ordered Ge1.5Si1.5N4 (Imm2), Al substitutional on Si (Al(Si)) (6-fold site), 1 out of 6 by PBEsol (remark: doubtful: the moment doesn't fit the electron count, so bands are partly filled on this k-mesh) → total spin magnetic moment of the cell 0.892 μ_B, largest on-site spin moment 0.067 μ_B